Task: estimate the DFT-r2SCAN result for the (101) surface of Hf4SiP (space group No. 124) (8.1 Å film).
Answer: surface formation energy 2.22 J/m²